Crystal	Space group	Case	Theory	Remark	Result
indium zinc oxide (amorphous, 1 In per 1 Zn)	-	Zn atom (neighbours O at 1.96, 1.97 and 2.01 Å; H at 1.75 Å; nearest metal Zn at 2.74 Å; 1.75 Å from the defect) at an O vacancy holding one H (charge +1; as H on metal; the missing O was bonded to 1 In and 3 Zn; nearest metals Zn at 1.9 Å, Zn at 2.0 Å, Zn at 2.2 Å, In at 2.4 Å and Zn at 3.0 Å)	HSE06 ΔSCF on r2SCAN geometries	not checked against measurements; a learned potential made the glass; without the cell's charged background, about 0.2 eV higher per unit of positive charge	core-level Zn 2p binding-energy shift (relative to its element's mean in the defect-free film) 0.47 eV
the reaction WOI* → WO* + I* on W(110)	-	-	r2SCAN+rVV10//rev-vdW-DF2	this method puts whole depositions too far uphill	reaction energy (each species adsorbed separately) 0.27 eV
gaseous BMe2Cl	-	name: chlorodimethylborane	CCSD(T)//ωB97X-D3(BJ)	-	vertical ionization energy 10.88 eV; adiabatic ionization energy 10.41 eV
diamond cubic Si	Fd-3m	Be on Si's site, charge -1, spin 1/2, about C3v symmetry, nucleus: Be with 4 Si at 2.20 to 2.37 Å, part of the defect, 2.37 Å from the atom with the most spin	r2SCAN on HSE06 geometries	probably depends on the cell's size	isotropic ⁹Be hyperfine coupling a -2.23 MHz; axial ⁹Be hyperfine coupling b (A∥ = a + 2b) -1.36 MHz; quadrupole coupling eQVzz/h of ⁹Be 0.69 MHz; net spin on the atom (in its Voronoi cell) 0.096 electrons
reaction CH2* + O* → CH* + OH* on the Ru(10-15) surface	-	-	RPBE//rev-vdW-DF2	-	activation barrier from the separately adsorbed reactants 1.45 eV
HfSiO4	I41/amd	N on O's site next to interstitial H, charge +2, C1 symmetry	RPBE at r2SCAN's lattice	-	distance H···O (to the nearest acceptor that the defect's H faces) 1.966 Å; bond length N-H (at the defect) 1.035 Å
w-GaN:Gd with Gd at 16.7% of cation sites	-	(0001) film at -2% biaxial strain, one quasi-random Ga40Gd8N48 cell, uniform polarization reversal through the layered hexagonal structure	LDA	the same calculation in r2SCAN+rVV10 missed its lab check; real films switch at far lower fields	intrinsic coercive field from the path's steepest slope (forward) 47.9 MV/cm; intrinsic coercive field from the path's steepest slope (backward) 47.2 MV/cm
pair of neutral Zr and Lu atoms in vacuum	-	lowest electronic state found, spin-unrestricted	scalar-relativistic LDA	unlike r2SCAN's	net number of unpaired spins (1.6 Å apart) 1; net number of unpaired spins (2.2 Å apart) 1; net number of unpaired spins (2.4 Å apart) 1
ordered Hf0.5Zr0.5O2	Pc	Ti-on-Hf substitution (TiHf), polar orthorhombic phase, Hf and Zr in alternate (001) planes, charge -2, spin 1, about C1 symmetry, nucleus: Ti with 7 O at 2.15 to 2.41 Å, part of the defect and with the most spin	DD-PBE0 on HSE06 geometries	transition-metal guests' couplings missed their lab check; much of the isotropic part may be the PAW potential's error; the orbital term is left out, and may be large	isotropic ⁴⁷Ti hyperfine coupling a 39.5 MHz
gas-phase dissociation NEt3 → CH3CHN(CH2CH3)2 + H	-	parent molecule: triethylamine	B2GP-PLYP-D3(BJ)//ωB97X-D3(BJ)	not checked against measurements	bond dissociation energy at 0 K 3.71 eV
H interstitial near the amorphous HfO2/amorphous InGa3Zn2O8 interface	-	6.0 Å into the amorphous HfO2 from interface 2, bonded to 1 O at charge +1, bonded to 2 Hf at charge -1	r²SCAN	one site in one model; not converged with the cell's size; the same calculation in HSE06 missed its lab check	effective correlation energy U (charge 0) -3.56 eV
oxygen vacancy (V_O) close to the interface between amorphous Al2O3 and amorphous In3GaZn2O8	-	1.4 Å into the amorphous Al2O3 from interface 2, at a site bonded to 3 Al, Fermi level at the VBM of amorphous In3GaZn2O8, against O2 molecules	HSE06	one site in one model; a nearby site is lower; a lower state of another sort isn't counted; includes a wider rearrangement of the stack; a lower structure may be missing; not checked against measurements	formation energy (charge +2) 0.20 eV
gas-phase ion-pair formation e⁻ + GaMe2(NH3) → GaMe2⁻ + NH3⁺ + e⁻	-	-	B2GP-PLYP-D3(BJ)//ωB97X-D3(BJ)	not checked against measurements	thermochemical threshold energy at 0 K 9.67 eV
w-Al0.67Sc0.33N:Y with Y at 8.33% of cation sites	-	(0001) film at +2% biaxial strain, one quasi-random Al28Sc16Y4N48 cell	PBEsol	the same calculation in r2SCAN+rVV10 missed its lab check	electromechanical coupling kt² 39.5 %
amorphous TiO2 with 4.1 OH per nm²	-	reaction Hf(OiPr)4 → Hf(OiPr)3* + OiPr* (Hf(OiPr)4 = tetraisopropoxohafnium), 1.46 nm² cell	rev-vdW-DF2//r2SCAN+rVV10	not checked against measurements; one patch of a glass that a learned potential made	reaction energy (from the separated reactants to the adsorbed products) -1.91 eV
asymmetric 51.7° grain boundary (6 -8 5)/(2 0 -1) (Σ25) in L12 Al3Sc	-	-	r²SCAN	not checked against measurements	grain boundary energy 1.1 J/m²
gaseous MoCpF⁻	-	doublet, anion of: (cyclopentadienyl)fluoromolybdenum	ωB97X-D3(BJ)	-	shortest Mo-C distance (center to ligand) 2.180 Å; longest Mo-C distance (center to ligand) 2.332 Å; Mo-F distance 1.953 Å; Cp-Mo-F angle 174 degrees
reaction CH2CH* + O* → CH2C* + OH* on the Ir(211) surface	-	-	RPBE//rev-vdW-DF2	not checked against measurements	reaction energy (each species adsorbed separately) 0.20 eV
the gas-phase dissociation YCl3(NCMe) → YCl3 + MeCN	-	NCMe: acetonitrile	B2GP-PLYP-D3(BJ)//ωB97X-D3(BJ)	not checked against measurements	bond dissociation energy at 0 K 1.42 eV
amorphous InGaZnO4 with a low mass density of 5.53 g cm⁻³	-	H atom (neighbours In at 1.81 Å (which has 4 O), Zn at 1.88 Å (3 O); nearest O at 2.62 and 2.70 Å) at an O vacancy holding two H (charge 0; as two H on metals; the missing O was bonded to 2 In and 2 Zn; nearest metals In at 2.0 Å, Zn at 2.2 Å, In at 2.3 Å, Zn at 2.5 Å and Zn at 3.5 Å)	r²SCAN	such values missed their lab check, which had only other elements; a learned potential made the glass	quadrupole coupling C_Q of ²H 0.052 MHz; field-gradient asymmetry η 0.18
β-trisilicon tetranitride	P63/m	defect pair of a P-on-Si substitution and an O-on-N substitution (PSi–ON), charge -1, spin 1/2, on the N site with 3 Si at a mean 1.73 Å, about C1 symmetry, nucleus: Si with 4 N at 1.73 to 1.75 Å, 2.88 Å from the atom with the most spin	HSE06	this charge is never the stable one; the isotropic part lacks core polarization	principal ²⁹Si hyperfine value (smallest in size) -26.8 MHz; principal ²⁹Si hyperfine value (middle in size) -27.4 MHz; principal ²⁹Si hyperfine value (largest in size) -33.3 MHz
bare Mo(110) slab	-	tricarbonyl(cycloheptatriene)molybdenum adsorbed on a full inhibitor layer of pyridine (bound by pyridine → C5H4N* + ½ H2; 4.6 per nm²), less one molecule per cell,, 1.54 nm² cell	rev-vdW-DF2//r2SCAN+rVV10	not checked against measurements	molecular adsorption energy (negative if bound) -0.67 eV
added Co atom in a-GeSe2	-	Fermi level at mid-gap	r2SCAN+rVV10 on r2SCAN geometries	not checked against measurements; a learned potential made the glass; the guest binds to a flaw of the glass in some cells	most stable charge state 0.00 e
amorphous multicomponent oxide with In, Ga and Zn cations in a mole ratio of 10:1:1	-	O atom (bonded to 2 In and 1 Zn; to 3 In and 1 Zn without the defect; 1.85 Å from the defect) at interstitial H (charge -1; as a hydroxyl; nearest metals In at 2.6 Å, Zn at 2.6 Å, In at 2.7 Å, In at 2.8 Å and Zn at 2.9 Å)	r²SCAN	not checked against measurements; a learned potential made the glass; it may ionize in a larger cell; metals trap two of the electrons, and in HSE06 such forms are almost never as stable as charge +1; without the cell's charged background, about 0.2 eV higher per unit of positive charge; with the core hole its sign may differ	initial-state O 1s binding-energy shift (relative to its element's mean in the defect-free film) -0.24 eV; initial-state O 1s binding-energy shift (relative to the same atom without the defect) -0.50 eV